r²SCAN gives a (010)-oriented surface of Sc3Cu [Pnma, #62] (4.3 Å thick film) a ⟨dNN⟩ of 2.549 Å, a slab thickness between the outermost nuclei of 3.189 Å and a shortest interatomic distance d_min of 2.527 Å.